At the r2SCAN on HSE06 geometries level, the strontium-vacancy pair (Sr_Hf–V_O) in HfZrO4 (hafnium zirconium oxide) (#7) (polar orthorhombic phase, Hf and Zr in alternate (001) planes, charge +1, spin 1/2, on the O site with 2 Hf and 1 Zr at a mean 2.11 Å, about C1 symmetry, nucleus: O with 1 Hf at 2.11 Å, 2 Zr at 2.17 to 2.18 Å and 1 Sr at 2.72 Å, 2.67 Å from the atom with the most spin) (remark: this charge is never the stable one; in a test radical the isotropic part was over 25% off the all-electron value) shows an isotropic part of the ¹⁷O hyperfine tensor of -6.59 MHz and a uniaxial hyperfine constant b of the oxygen-17 nucleus (A∥ = a + 2b) of -4.06 MHz.
At the PBEsol on HSE06 geometries level, a Si dangling bond (backed by three O) with added Cl (charge 0; 5.0 Å into the amorphous SiO2 from the interface at the Si face (0001) of 4H-SiC; nearest its centre are Cl at 1.0 Å, Si at 1.0 Å and O at 2.1 Å) in a stack of SiO2/4H-SiC (polar faces) (remark: atoms' shifts narrowly missed their lab check; one small model of the interface) shows an initial-state Si 2p binding energy shift due to the defect, for a single atom 3.3 Å from the defect centre of 0.10 eV, an initial-state O 1s binding energy shift due to the defect, for a single atom 3.3 Å from the defect centre of -0.13 eV, an initial-state O 1s binding energy shift due to the defect, for a single atom 3.4 Å from the defect centre of -0.07 eV, an initial-state Si 2p binding energy shift due to the defect, for a single atom 3.5 Å from the defect centre of 0.06 eV, a defect-induced chemical shift of the silicon 2p binding energy (initial state, one atom, lower-valued of 2 environments at 3.6 Å from the defect centre) of -0.03 eV and a defect-induced Si 2p core-level binding energy shift (initial-state approximation, single atom at 3.6 Å from the defect centre, higher-valued of 2 groups there) of 0.09 eV.
At the G0W0@ωB97X-D3(BJ)//ωB97X-D3(BJ) level, gaseous SiCl2(NHMe2) (name: dichloro(dimethylamine)silicon) shows an E_B of occupied level 1 (numbered from the HOMO, degenerate levels grouped) of 8.4 eV, an E_B of occupied level 2 (numbered from the HOMO, degenerate levels grouped) of 10.7 eV, an E_B of occupied level 3 (numbered from the HOMO, degenerate levels grouped) of 11.2 eV, an E_B of occupied level 4 (numbered from the HOMO, degenerate levels grouped) of 11.3 eV, an E_B of occupied level 5 (numbered from the HOMO, degenerate levels grouped) of 12.0 eV and an E_B of occupied level 6 (numbered from the HOMO, degenerate levels grouped) of 12.8 eV.
According to r2SCAN ΔSCF on r2SCAN+rVV10 geometries, a surface O atom (bonded to H and Al, and to Mo of the adsorbate; 0.5 Å below the adsorbate-free surface's top heavy atom) beside intact adsorbed MoCl5 on amorphous Al2O3 with a surface OH density of 7.2 nm⁻² (areal coverage of 0.90 per square nanometer) (remark: its lab check passed, but had no case like this; one small patch, and a learned potential made the glass; the surface is metastable, as it has a lower form) has a BE(O 1s) relative to E_vac of the surface prior to adsorption (single-line experimental calibration) of 537.34 eV, an O 1s relative binding energy (substrate line set to zero) of 1.31 eV, a ΔBE_initial(O 1s) vs. substrate peak of 1.43 eV and a final-state component of the O 1s CLS (referenced to the substrate line) of -0.12 eV.
According to HISS, the gallium-zinc pair (Ga_Zn–Zn_Ga) in InGaZnO4 (indium gallium zinc oxide) (#10) (ordered cation arrangement, net magnetization 1 μB (q = +1), 0 μB (q = 0), local-minimum rather than ground-state structure for q = +1) has a configuration-coordinate difference ΔQ between the q = +1 and q = 0 equilibrium geometries of 3.39 amu^½ Å and a maximum atomic displacement between charge states +1 and 0 of 0.19 Å.
According to HSE06 on r2SCAN+rVV10 geometries, an unsupported (011) nanosheet comprising 8 cationic layers of orthorhombic Pca21-ZrO2 (polar direction [001], N substituting for lattice O (positive face) and adsorbed H⁺ (negative face), each at 1 per 38 Å² cell) (remark: not checked against measurements; the bare film is only metastable; sensitive to the arrangement of H) has an IE shift vs. bare film (from bulk E_v, avg. of both faces) of -0.02 eV.
According to rev-vdW-DF2, the reaction Sc(Me-amd)Cp2(g) + 1/2 Si2H6(g) → ScSi(s) + 5/2 CpH(g) + 3/2 HCN(g) + 11/4 H2(g) + 1/4 N2(g) (Me-amd: N,N'-dimethylacetamidinate) (remark: this method missed its lab check, putting depositions too far uphill) has an electronic energy change of the reaction, ΔE of 5.80 eV, a ΔG_rxn (200 °C, each gas at 1 bar) of 1.66 eV, a ΔG_rxn (300 °C, each gas at 1 bar) of 0.93 eV and a ΔG_rxn (400 °C, each gas at 1 bar) of 0.19 eV.
At the r2SCAN+rVV10 level, a Cl atom (bonded to Cl, and to O and Hf of the surface) of intact adsorbed Cl2 on clean m-HfO2(001) (areal coverage of 0.95 per square nanometer) (remark: the surface is metastable, as it has a lower form; partly dissociated, with a bond stretched by over 18%; at best metastable, as a reacted form is lower; a bond of the surface opens) shows an internuclear distance of the chlorine-chlorine bond of 2.39 Å, a Cl–O bond length to the surface of 1.89 Å, a Cl–Hf bond length to the surface of 2.92 Å and a height above the topmost non-hydrogen atom of the adsorbate-free surface of 1.1 Å.
At the PBEsol ΔSCF on r2SCAN+rVV10 geometries level, a C atom (bonded to 3 H and C; one of 9 alike) of intact adsorbed Ga(tBu)3 on α-cristobalite SiO2 (101) with silanol number α_OH = 4.9 nm⁻² (single silanols) (areal coverage of 0.61 per square nanometer) (remark: not checked against measurements) shows a core-level C 1s binding-energy shift (relative to C bonded to 3 H and C in gaseous Ga(tBu)3, a mean over 9 such atoms) of -0.68 eV.
At the G0W0@ωB97X-D3(BJ)//ωB97X-D3(BJ) level, gaseous RuCl(CO) (name: carbonylchlororuthenium) (remark: not checked against measurements; a ground state's spin is unsure) shows an E_B of occupied level 1 (numbered from the HOMO, degenerate levels grouped) of 9.3 eV, an E_B of occupied level 2 (numbered from the HOMO, degenerate levels grouped) of 9.8 eV, an E_B of occupied level 3 (numbered from the HOMO, degenerate levels grouped) of 9.9 eV, an E_B of occupied level 4 (numbered from the HOMO, degenerate levels grouped) of 11.2 eV, an E_B of occupied level 5 (numbered from the HOMO, degenerate levels grouped) of 11.4 eV and an E_B of occupied level 6 (numbered from the HOMO, degenerate levels grouped) of 11.8 eV.
At the RPBE//r2SCAN+rVV10 level, the reaction B(C2H5)3(g) + H* → B(C2H5)2* + C2H6(g) (exchange with a surface group; the molecule's C atom bonds to the surface group's H atom, and the rest of the molecule stays on the surface) at a surface N atom on H-covered GaN(000-1) (H on three top atoms in four, 1.05 nm² cell) (remark: not checked against measurements) shows an adsorption energy before reaction (negative if bound) of 0.29 eV, a reaction energy ΔE, separated reactants → separated products of -0.11 eV, a ΔE_rxn from the separated reactants to the adsorbed products, prior to desorption of 0.06 eV and an E_des (product) of -0.18 eV.
At the HISS level, an indium–oxygen divacancy (V_In–V_O) in bixbyite In2O3 (on In bonded to 6 O at 2.19 Å on average, magnetization 2 μB per cell at charge +3 and 1 μB per cell at charge +2) (remark: the same atoms are lower as another defect) shows a configuration-coordinate difference ΔQ between the q = +3 and q = +2 equilibrium geometries of 3.07 amu^½ Å and a maximum atomic displacement between charge states +3 and +2 of 0.17 Å.
At the RPBE ΔSCF on r2SCAN+rVV10 geometries level, a surface Cu atom (bonded to 8 Cu, and to Cl of the adsorbate; 0.1 Å above the adsorbate-free surface's top heavy atom; one of 3 alike) beside reacted SiHCl3 (split into Cl2HSi (on Cu) and Cl (on Cu)) on Cu(100) (clean surface) (areal coverage of 0.99 per square nanometer) (remark: its lab check passed, but had no case like this; other products may be lower) shows a Cu 2p3/2 core-level binding energy (CLBE, Fermi-level reference, aligned to one measured peak) of 932.49 eV and a Cu 2p3/2 relative binding energy (substrate line set to zero) of -0.32 eV.
According to RPBE on r2SCAN geometries, germanium diffusion by exchange with a vacancy in Ta2C (tantalum carbide) (#164) (replacing tantalum, with a tantalum-site vacancy as its partner) (remark: not checked against measurements) has a solute–vacancy binding energy (positive = attractive) of 1.54 eV.
According to r2SCAN+rVV10//rev-vdW-DF2, the sublimation 1/2 Li2(hmds)2(C5H10O)2(s) → LiC11H28NOSi2(g) (C5H10O has SMILES C1CCOCC1) (molecular crystal, SG P21/c, 4 f.u./primitive cell) (remark: the same calculation in rev-vdW-DF2 missed its lab check on differences between like compounds) has a static energy of sublimation ΔE_sub, phonons and molecular vibrations excluded of 174.5 kJ/mol and an enthalpy of sublimation at 298 K, estimated as the static sublimation energy minus 2RT of 169.5 kJ/mol.
At the DFT (r2SCAN) level, rutile GeO2 (P42/mnm) with Si/(Si+Ge) = 6.25% (2.2×10²¹ cm⁻³) (non-SOC calculation, ordered array of neutral impurities, host at its undoped r2SCAN lattice constants) (remark: not checked against measurements) shows a ratio of doped to pristine conduction band velocity where E_F would lie with one electron per dopant, corrected for the array's zone folding of 0.99, a spectral weight retained by the unfolded CB at the energy that one electron per dopant would fill it to of 98 %, a site-projected CB weight on Si (at the filling level for 1 electron/dopant) of 1.0 % and a wavefunction weight of the undoped conduction band on the replaced atom, at the nominal Fermi level for one electron per impurity atom of 3.3 %.
At the LC-ωPBE level, Si dangling-bond defect backed by Ge, O and Si, one each, near the interface of HfO2/SiO2 on Si0.5Ge0.5(001) strained to Si (0.4 Å into the Si0.5Ge0.5 from interface 4, the lower (001) face of Si0.5Ge0.5 against SiO2, total charge 0, reaction: Si• + H2O → Si-OH + H) (remark: one path at one site in one model; the released atom ends up bonded, not free; not checked against measurements) shows an energy of the transition state with respect to the neutral dangling bond plus free H2O of 0.39 eV and an energy of the final state with respect to the neutral dangling bond plus free H2O of -1.48 eV.
According to r2SCAN+rVV10, the reaction P-O + H2S → P-SH + H-O of one molecule with one P-O bond in phosphosilicate glass with one P to eight Si (modelled as Si32P4O74) (at one 1.59 Å bond picked for a low transition state and for a low product, with the attacked P bonded to 4 O, and the leaving O to 1 P and 1 Si at an angle of 136° to the bond, with the molecule beside it, before it reacts) (remark: the glass is a bond-switching model) has an internuclear distance r between the attacked phosphorus and the leaving oxygen of 1.58 Å, a P···S separation of the attacked centre and the guest molecule's S of 3.64 Å, a distance between the S of the molecule and the transferred H of 1.34 Å and a distance between the leaving-group oxygen and the transferring hydrogen of 4.34 Å.
According to PBEsol + non-self-consistent spin-orbit coupling on rescaled r2SCAN geometries, a free-standing 0.65 nm thick (0001) film of Os (P63/mmc) (3 atomic layers, with 7.7 F atoms/nm² adsorbed in an ordered layer on the top face, 300 K, current along [1-100]) (remark: not checked against measurements) has a width-normalised Sharvin conductance G_Sh/W of 9.09 G₀/nm, a specific ballistic conductance G_b/A of 1.09 ×10¹⁵ S/m², a ballistic G/A as a fraction of the bulk value of 0.999, a (σ/τ)/(σ/τ)_bulk at equal constant τ of 0.871 and a ballistic conductance relative to the clean film along the same crystal direction of 0.749.
According to harmonic transition-state theory on RPBE//rev-vdW-DF2, MoOF4* dissociation to MoOF3* + F* on NH/Mo(110) with 10.7 NH species/nm² (slab cell with a surface area of 1.12 nm²) (remark: the barrier may be too high, as the path starts above the reactants' lowest state; the layer rearranges into a higher form than its reference, and a lower one may exist; may be too fast, as any rise to the separated fragments isn't counted) has a base-10 logarithm of the forward reaction rate constant in s⁻¹ at 200 °C of 5.3, a base-10 logarithm of the forward reaction rate constant in s⁻¹ at 300 °C of 6.6, a base-10 logarithm of the forward reaction rate constant in s⁻¹ at 400 °C of 7.5 and a common logarithm of the reaction probability per surface collision from the gas phase at 300 °C, layer blocking not included of -5.6.
At the ωB97X-D3(BJ) level, the transition state of the gas-phase abstraction Ni(tmeda)Cl2 + F → Ni(CH3N(CH2)CH2CH2N(CH3)CH3)Cl2 + HF (doublet path; tmeda: tetramethylethylenediamine) (remark: spin-contaminated) shows a breaking carbon–hydrogen bond distance of 1.16 Å, a MBO(C–H) for the breaking bond of 0.77, a F···H separation in the nascent bond of 1.59 Å and a Mayer bond order of the forming F-H bond of 0.15.
According to HSE06 ΔSCF on r2SCAN geometries, a Zn atom (with a share of the trapped electrons; neighbours O at 1.95, 2.01 and 2.07 Å; nearest metal Zn at 2.53 Å; 1.65 Å from the defect) at an O vacancy (charge 0; the missing O was bonded to 1 In and 3 Zn; nearest metals Zn at 1.5 Å, Zn at 1.7 Å, Zn at 1.8 Å, In at 2.8 Å and In at 2.9 Å) in amorphous In-Zn mixed oxide with a molar In-to-Zn ratio of 1:2 (remark: not checked against measurements; a learned potential made the glass) has a Zn 2p core-level binding energy shift relative to the Zn average in the defect-free film of 0.09 eV.
At the PBE0-D3(BJ) on r2SCAN+rVV10 geometries level, one Kr atom in GeSe2 in the amorphous state (lowest-energy interstitial site of one cell, centre 1.89 Å from the nearest pristine host atom, shortest contact with the host Kr···Se 3.53 Å) (remark: not checked against measurements; a learned potential made the glass; counted from a lower form of the glass) shows a gas insertion energy E_ins (w.r.t. the free gas, negative for binding) of -0.22 eV.
At the DFT (r2SCAN) level, an Pd atom inserted into amorphous HfO2 (averaged over cells with only the lowest-energy site of each counted) (remark: not checked against measurements; a learned potential made the glass) shows an E(+1/+2) - E_VBM of 1.55 eV and an E(0/+1) - E_VBM of 1.82 eV.
According to harmonic transition-state theory on r2SCAN+rVV10//rev-vdW-DF2, dissociation of adsorbed AlH2I into AlHI* and H* on Al-terminated NiAl(100) (remark: the same calculation in rev-vdW-DF2 missed its lab check on barriers) has a base-10 logarithm of the forward reaction rate constant in s⁻¹ at 200 °C of 7.5, a base-10 logarithm of the forward reaction rate constant in s⁻¹ at 300 °C of 8.6, a base-10 logarithm of the forward reaction rate constant in s⁻¹ at 400 °C of 9.3, a log₁₀(k_−1/s⁻¹), reverse step, per site with θ = 1 for each reacting adsorbate, T = 300 °C of 7.6 and a log10 of the fraction of gas-phase collisions with the surface that lead to reaction at 300 °C of 0.0.
At the DFT (r2SCAN) level, an O atom (bonded to 1 Ga and 3 Zn; 2.92 Å from the defect) at interstitial H (charge -1; as a hydroxyl; nearest metals Zn at 2.2 Å, Zn at 2.5 Å, Ga at 2.7 Å, Ga at 2.8 Å and Ga at 3.0 Å) in amorphous Ga-Zn mixed oxide with a molar Ga-to-Zn ratio of 1:1 (remark: such values missed their lab check; a learned potential made the glass; metals trap two of the electrons) shows a C_Q (e²qQ/h) of ¹⁷O of 2.92 MHz and an EFG asymmetry parameter η of 0.76.
According to transition-state theory on r2SCAN+rVV10, the reaction Si-O + H2S → Si-SH + H-O of one molecule with one Si-O bond in a-SiOCN containing 11 at.% H (Si40O40N18C10H14 cell) (local environment of one typical 1.66 Å bond: 2 O, 1 N and 1 C around the attacked Si, 2 Si around the departing O, with a 120° bond angle at the latter) (remark: not checked against measurements; the glass is a bond-switching model; may be several orders of magnitude too high; rough, as the saddle's unstable mode wasn't resolved; the attacked bond doesn't fully break; no tunnelling or back reaction) has a decadic logarithm of the rate coefficient in s⁻¹ for a molecule in the site neighbouring the bond at 25 °C of -29.3 and a log10 of the reaction rate per bond in s⁻¹ at 25 °C, in equilibrium with the gas at 1 bar of -39.2.
At the HISS level, an O-vacancy defect near the HfO2(100) (orthorhombic)/SiO2 (amorphous) interface (5.8 Å into the orthorhombic HfO2 from interface 1, total charge +1, reaction: H in the O vacancy → the vacancy + H on a nearby anion) (remark: one path at one site in one model; not checked against measurements) shows a forward activation energy of 3.06 eV, a reverse activation energy of 0.12 eV and a reaction energy, ΔE of 2.95 eV.
At the r2SCAN on r2SCAN+rVV10 geometries level, the reaction Si-Si + H2S → Si-SH + H-Si of one molecule with one Si-Si bond in amorphous Si:H at 10 at.% H concentration (cell composition H12Si108) (cleaving one typical 2.36 Å bond, attacked Si 4-fold and leaving Si 4-fold coordinated by Si, angles to the bond at the leaving atom 88°, 102° and 111°) (remark: not checked against measurements; a learned potential made the glass; other bonds change too; some cells of the glass have a lower form) shows a pre-reactive complex energy relative to the separated reactants (free molecule and empty glass) of 2.69 eV.
According to LAK on r2SCAN geometries, a Zn atom (bonded to 4 O; 3.73 Å from the defect) at an O vacancy holding one H (charge -1; as H on metal; the missing O was bonded to 3 In; nearest metals In at 1.8 Å, In at 2.0 Å, In at 3.0 Å, In at 3.5 Å and Zn at 3.5 Å) in amorphous In-Zn mixed oxide with a molar In-to-Zn ratio of 2:1 (remark: such values missed their lab check; a learned potential made the glass; it may ionize in a larger cell; metals trap two of the electrons, and in HSE06 such forms are almost never as stable as charge +1; includes a lasting rearrangement of the glass; the sign means little, as η is near 1) has a ⁶⁷Zn quadrupole coupling C_Q (eQV_zz/h) of -15.5 MHz.
According to RPBE//rev-vdW-DF2, the dissociative step Si2Cl6* → 2 SiCl3* on the Si-terminated TaSi2(10-12) slab precovered to 7.9 Cl nm⁻² (slab cell with a surface area of 1.53 nm²) (remark: the barrier may be too high, as the path starts above the reactants' lowest state; the surface itself rearranges; counts from the reactant's rearranged layer; the top may be too high, as its layer is in a higher form than the reactant's; may include a further rebuilding of the surface; DFT didn't follow the whole path) has an E_TS relative to the gas-phase reactant of 4.82 eV and a difference in gas-referenced transition-state energy between the covered and clean surfaces (covered − clean) of 3.15 eV.
According to DFT (r2SCAN), the zirconium-zirconium pair (Zr_Y–Zr_Y) in cubic Y2O3 (#206) (lowest-energy configuration for each charge state) (remark: the pair may not be bound; not checked against measurements) has an algebraically smallest eigenvalue of P_ij, the elastic dipole tensor, in the +2 charge state with E_F at the valence-band edge (positive if the crystal expands) of -14.2 eV, a second-largest principal value of the elastic dipole tensor P_ij at q = +2 with the Fermi level at the valence band edge (positive sign for expansion) of -12.6 eV and a maximum principal elastic dipole, charge +2, E_F − E_VBM = 0 (positive for expansion) of -11.1 eV.